Formula  Space group  Case  Theory  Remark  Result
ThAl2  Fd-3m  Ni substituting for Al, 1 in 16  DFT (r2SCAN)  -  density of states within about 0.4 eV of the Fermi level 0.772 states/eV per atom
C15 yttrium dialuminide  -  V$_{Al}^{0}$ center, 24-atom cell  BLYP  -  density of states within about 0.4 eV of the Fermi level 0.625 states/eV per atom
A15 IrTi$_{3}$  Pm$\bar{3}$n, no. 223  Ti$_{Ir}^{0}$ center, 32-atom cell  rev-vdW-DF2  doubtful: the average over energy may be far from the value at the Fermi level itself, and can even change the other way  density of states within about 0.4 eV of the Fermi level 1.376 states/eV per atom
B2 AlNi  -  -  MS2  -  density of states within about 0.4 eV of the Fermi level 0.446 states/eV per atom
hexagonal MoN$_{2}$Ti  P$\bar{6}$m2, no. 187  S$_{N}$ center, 1 in 18  DFT-PBEsol  -  density of states within about 0.4 eV of the Fermi level 0.540 states/eV per atom
rhombohedral AlAsInSb  R3m, no. 160  -  revTPSS  -  density of states within about 0.4 eV of the Fermi level 0.418 states/eV per atom
monoclinic N$_{2}$TiZr  C2/m, no. 12  Nb$_{Zr}$ center, 25% Nb  DFT-PBE  -  density of states within about 0.4 eV of the Fermi level 0.402 states/eV per atom
tetragonal cupric oxide  P4$_{2}$/mmc, no. 131  N$_{O}$ center, 25% N  DFT-PBE  -  density of states within about 0.4 eV of the Fermi level 0.461 states/eV per atom
orthorhombic HfN$_{5}$NbTi$_{2}$Zr  Imm2, no. 44  -  DFT-PBEsol  -  density of states within about 0.4 eV of the Fermi level 0.400 states/eV per atom; energy of mixing from HfTi3NbN5 and HfZr3NbN5 in the Imm2 structure 19.04 meV/atom
monoclinic GePdPtSi  Pm, no. 6  Ga$_{Ge}$ center (site 2 of 2), 12.5% Ga  DFT (r2SCAN)  -  density of states within about 0.4 eV of the Fermi level 0.256 states/eV per atom
HfTaMoSi6  P2  W substituting for Ta, 1 in 4  DFT-PBE  -  density of states within about 0.4 eV of the Fermi level 0.279 states/eV per atom
cubic NiSiV  F$\bar{4}$3m, no. 216  Ta$_{V}$ center, 1 in 8  DFT-PBE  doubtful  density of states within about 0.4 eV of the Fermi level 0.926 states/eV per atom; spin polarisation near the Fermi level 69.91 %
tetragonal Cu$_{4}$O$_{3}$  I4$_{1}$/amd, no. 141  V$_{Cu}^{0}$ center (2-fold site), 28-atom cell  DFT (r2SCAN)  -  density of states within about 0.4 eV of the Fermi level 0.325 states/eV per atom; spin polarisation near the Fermi level 17.16 %; largest spin moment on one atom 0.570 μB
monoclinic aluminum  C2/m, no. 12  -  DFT-PBEsol  -  density of states within about 0.4 eV of the Fermi level 0.407 states/eV per atom
tetragonal Ge$_{4}$MoSi$_{4}$W$_{3}$  I4mm, no. 107  In$_{Si}$ center (next to 5 Ge, 1 Mo and 4 W), 25% In  DFT (r2SCAN)  -  density of states within about 0.4 eV of the Fermi level 0.249 states/eV per atom
rhombohedral Au$_{2}$In$_{3}$Sb  R3m, no. 160  under +2% of biaxial strain in the (0001) plane (on the ordered crystal's own axes)  PBE+D3(BJ)  doubtful  density of states within about 0.4 eV of the Fermi level 0.331 states/eV per atom